Computed values

1. (Mg, Ti)-codoped w-AlN with Mg on 16.7% and Ti on 16.7% of cation sites, zero pressure, single Al<sub>32</sub>Mg<sub>8</sub>Ti<sub>8</sub>N<sub>48</sub> SQS realization, lowest switching path found with all atoms free to move independently, 48 f.u.: HSE06 on r2SCAN+rVV10 geometries calculated band gap (at the transition state) 2.90 eV
2. polar orthorhombic (Pca21) ZrO<sub>2</sub> with Sc on 3.12% of the cation sites and Nb on 3.12% of the cation sites, zero pressure, single Zr<sub>30</sub>ScNbO<sub>64</sub> SQS realization, uniform (no nucleation or domain walls) switching through the tetragonal phase: HSE06 on r2SCAN+rVV10 geometries calculated band gap (at the transition state) 4.87 eV
3. tetragonal (P42/nmc) HfO2 with Be on 3.12% of the cation sites and compensating vacancies on 1.56% of the O sites, clamped to the polar phase's (111) plane at 0% biaxial strain, in its own lowest orientation, one quasi-random Hf31BeO63 cell: HSE06 on r2SCAN+rVV10 geometries (remark: not checked against measurements; the tetragonal cell is distorted, and is tetragonal only on average) calculated band gap (counting any defect levels) 6.15 eV
4. polar orthorhombic (Pca21) HfO2, clamped to the polar phase's (101) plane at -1% biaxial strain, in its own lowest orientation: LDA (remark: not checked against measurements) calculated band gap 4.37 eV